According to r2SCAN molecular dynamics, the recoil ejection of Hf from the surface of hydroxylated monoclinic HfO2(-111), with 2.3 terminal OH, 2.3 bridging OH and 2.3 H2O per nm² (kick along the outward normal to the Hf atom, which has 6 Hf-O bonds to the surface and lies 2.31 Å below the highest atom, 1.31 nm² cell at 0 K, one trajectory after a recoil of 20.85 eV, the departing fragment being the kicked atoms with any ligands that hung on them, less any that have broken away) (remark: may be off, as the trajectory didn't conserve energy well) has a departing fragment's kinetic energy normal to the surface at 122.8 fs of 2.43 eV, a departing fragment's kinetic energy normal to the surface at 155.8 fs of 1.75 eV, a departing fragment's kinetic energy normal to the surface at 194.89 fs of 1.21 eV, a departing fragment's kinetic energy normal to the surface at 249.37 fs of 0.76 eV, a departing fragment's kinetic energy normal to the surface at 298.88 fs of 1.65 eV and a departing fragment's kinetic energy normal to the surface at 346.42 fs of 0.63 eV.